First-principles data

- Ba2Gd(BO3)2Cl (P21/m), (101) surface, ending in Cl over 2 O, from the bulk band edges: DFT-HSE06 IP 6.91 eV
- tetragonal CuZn2AlTe4 (I-42m), Mg_Cu center: DFT-HSE06 (+1/-1) defect level above the top of the valence band 2.09 eV, (+1/-1) defect level below the bottom of the conduction band 0.17 eV
- tetragonal Ca6AuIn2 (P42/mnm), interstitial calcium diffusion, path: the easiest that leads in all three directions: r²SCAN on a learned potential's paths 3D migration barrier 0.20 eV
- tetragonal URhGa5 (P4/mmm), (001) slab, 2 Ga termination above Rh: DFT-r2SCAN work function φ 3.98 eV
- tetragonal Rb5LiO2Te (P4/mmm), V_Rb center, 1a (0, 0, 0): r²SCAN+rVV10 with HSE06 band edges (remark: further charges may be stable) emission FWHM at room temperature for electron capture in charge state 0 0.39 eV
- tetragonal AgCd2GaS4 (I-42m), Mg_Ga center, at the defect's most favorable μ limit: r²SCAN with HSE06 band edges (remark: further charges may be stable) defect formation energy at the valence band maximum (q = +1) 1.66 eV, defect formation energy at the valence band maximum (q = 0) 1.41 eV, defect formation energy at the valence band maximum (q = -1) 1.61 eV
- orthorhombic MgTe2O5 (Pbcn), Fe_Mg center: r²SCAN with HSE06 band edges (remark: further charges may be stable) number of unpaired electrons in the +1 charge state 5, number of unpaired electrons in the 0 charge state 4
- tetragonal NaZnP (P4/nmm), Na_Zn center, at the defect's most favorable μ limit: r²SCAN with HSE06 band edges defect formation energy at the valence band maximum (q = 0) 1.03 eV, defect formation energy at the valence band maximum (q = -1) 1.06 eV